compound & symmetry & case & method & density of states within about 0.2 eV of the Fermi level [states/eV per atom] \\
\hline
ZrPtS$_3$Te & P3m1 & - & PBEsol & 0.182 \\
RhCuTe$_4$ & P2/m & uniaxially strained by -1.6% along [100] & r2SCAN+D3(BJ) & 0.347 \\